Simulation summary

| crystal | symmetry | case | functional | remark | result |
|---|---|---|---|---|---|
| lanthanum and niobium co-doped HfO₂, monoclinic P21/c polymorph, 12.5% and 12.5% of cation sites respectively | - | 0 GPa, Hf₂₄La₄Nb₄O₆₄ quasirandom supercell, single configuration | DFT (LDA) | not checked against measurements | shortest edge of the pseudocubic cell 5.104 Å; middle edge of the pseudocubic cell 5.214 Å; longest edge of the pseudocubic cell 5.233 Å |
| an isolated pair of neutral B and Bi atoms | - | lowest electronic state found, head-on collision, by centre-of-mass energy | scalar-relativistic CCSD(T) | not checked against measurements; lacks spin-orbit coupling, which matters here | distance of closest approach (at 1 eV) 1.645 Å; distance of closest approach (at 3 eV) 1.552 Å; distance of closest approach (at 10 eV) 1.376 Å; distance of closest approach (at 30 eV) 1.152 Å; distance of closest approach (at 100 eV) 0.882 Å |
| polar orthorhombic (Pca21) ZrO2 with Al on 12.5% of the cation sites and Nb on 12.5% of the cation sites | - | stress-free, one quasi-random Zr24Al4Nb4O64 cell, uniform polarization reversal with the polar and spacer layers swapping roles | DFT (LDA) | not checked against measurements | energy of the reversed state relative to the start, with the dopants left in place 7.3 meV per formula unit; spontaneous polarization (half the charge switched along c) 44.8 μC/cm² |
| AlEt3 adsorbed on bare θ-TaN(0001), ending in Ta | - | coverage 1.12 per nm², intact | rev-vdW-DF2 | the same calculation in r2SCAN+rVV10 missed its lab check; counts from the monomer, though the vapour can be largely dimers; the surface is metastable, as it has a lower form | adsorption energy (negative if bound) -2.64 eV |
| the gas-phase abstraction MoO2I2 + H → MoO2I + HI | - | - | ωB97M-V//ωB97X-D3(BJ) | this method missed its lab check on activation energies; the saddle lies below the separated products; part of the path wasn't followed, so the barrier may be higher; a far lower saddle may exist | transition-state enthalpy at 298 K (relative to the separated reactants, doublet path) -64.7 kJ/mol |
| SiF(OH)₃ → Si(OH)₃ + F (gas phase) | - | - | PBE0-D3(BJ)//ωB97X-D3(BJ) | not checked against measurements | bond dissociation energy at 0 K 6.77 eV |
| excess Rb atom in non-crystalline Si₃N₄ | - | EF − E_VBM = Eg/2 | PBEsol on r2SCAN geometries | not checked against measurements; a learned potential made the glass; the guest binds to a flaw of the glass in some cells | most stable charge state 1 e |
| pristine α-Al₂O₃(0001) | - | surface Al atom (bonded to 5 O; 1.6 Å below the adsorbate-free surface's top heavy atom) beside reacted NbCl5 (split into Cl4Nb (on Al and O) and Cl (on Al)), 0.73 nm⁻² coverage | PBEsol ΔSCF on r2SCAN+rVV10 geometries | its lab check passed, but had no case like this; its calibration, in a metal, may not carry over; other products may be lower | core-level Al 2p3/2 binding energy (from the vacuum level of the adsorbate-free surface, calibrated to one measured line) 79.09 eV |
| TaRh2 | Pnma | r2SCAN structure, axes b < a < c | r2SCAN + spin-orbit coupling + Boltzmann transport with a constant mean free path | not checked against measurements | transverse orbital magnetoresistance Δρ/ρ (averaged over three axes, with field times mean free path at 100 T nm) 2.9 %; transverse orbital magnetoresistance Δρ/ρ (averaged over three axes, with field times mean free path at 1000 T nm) 89 %; longitudinal orbital magnetoresistance Δρ/ρ (averaged over three axes, with field times mean free path at 100 T nm) 0.85 %; longitudinal orbital magnetoresistance Δρ/ρ (averaged over three axes, with field times mean free path at 1000 T nm) 15 % |
| V(NMe2)4 adsorbed on bare Cu(111) | - | 1.14 intact molecules per nm² | vdW-DF2 | the same calculation in r2SCAN+rVV10 missed its lab check | adsorption energy (negative if bound) -0.68 eV |
| amorphous 1:2:1 indium-gallium-zinc oxide | - | O atom (neighbours Ga at 1.80 Å (which has 4 O), In at 2.05 Å (6 O), In at 2.26 Å (5 O)), undefected host, quenched structure no. 4, broadening width 1 eV, energies corrected to reproduce the experimental peak in ZnO | r2SCAN with half a core hole | such values missed their lab check; a learned potential made the glass | onset of the O K-edge absorption (where the cross-section reaches 0.25 Mb) 531.85 eV; centroid of the O K-edge absorption (over 528 to 548 eV) 538.62 eV; peak energy of the O K-edge absorption (1st of 2 peaks) 535.1 eV; peak energy of the O K-edge absorption (2nd of 2 peaks) 538.1 eV |
| ligand-exchange intermediate for MoCl₄(g) + Al(CH₃)₃(g) → Mo(CH₃)Cl₃(g) + Al(CH₃)₂Cl(g) | - | spin triplet, original bonds retained alongside the new ones | ωB97X-V | - | Mo-Cl distance (bond that the reaction breaks) 2.64 Å; Mo-Cl Mayer bond order (bond that the reaction breaks) 0.48; Al-C distance (bond that the reaction breaks) 2.12 Å; Al-C Mayer bond order (bond that the reaction breaks) 0.51; Mo-C distance (bond that the reaction forms) 2.28 Å; Mo-C Mayer bond order (bond that the reaction forms) 0.70 |
| CH₃NH* → CH₃N* + H* on the Si-terminated CoSi₂(111) surface | - | - | RPBE//rev-vdW-DF2 | - | activation barrier from the adsorbed reactant 1.50 eV |
| NbB₂ | P6/mmm | Ruᵢ migration | PBEsol on r2SCAN geometries | not checked against measurements | migration barrier (within the (001) plane) 3.11 eV; upper bound on the migration barrier (in all three dimensions) 3.40 eV; solution energy at the highest saddle (against bulk Ru) 10.00 eV; energy of the true interstitial above the lowest form, where it takes a host atom's site 2.99 eV; migration barrier as a true interstitial, never resting on a host atom's site 0.12 eV |
| a-Si₃N₄ with 4.3 NH₂/nm² and 4.3 NH/nm² | - | reaction N-H* + Hf(NMe2)4 → N-Hf(NMe2)3* + HNMe2 (Hf(NMe2)4 = tetrakis(dimethylamido)hafnium) at a full inhibitor layer of butyltrihydroxysilane (bound by Si(nBu)(OH)3 + NH2* → SiC4H11O3* + NH3; 3.4 per nm²), less one molecule per cell,, 10 Pa gas pressure, 1.16 nm² cell | transition-state theory on optB88-vdW//r2SCAN+rVV10 | not checked against measurements; an unconfirmed saddle; its edge-sharing tetrahedra may be unusually reactive; one patch of a glass that a learned potential made; the reference layer relaxed to a lower form; the separated products may be too high; the slab has a lower form; with estimated vibrations | log10 of the net rate per site in s⁻¹, ignoring competing reactions (150 °C) -10.5; log10 of the net rate per site in s⁻¹, ignoring competing reactions (250 °C) -7.2; log10 of the net rate per site in s⁻¹, ignoring competing reactions (350 °C) -6.9 |
| As substituting for Si at the B20 CoSi(001)/Ti-terminated TiN(111) coincidence interface | - | solute coverage 1 atom per 1.15 nm², 6:15 coincidence cell, 0° rotation, TiN strained 1.5% and -2.4% | DFT-PBEsol | the same calculation in r2SCAN missed its lab check; an idealized interface, with no sites tried inside the TiN; the interface was relaxed in a higher electronic state; the conductor would break within itself first | Rice-Wang change in the work of separation per solute atom (negative if embrittling) (solute on the CoSi fracture surface) -0.74 eV |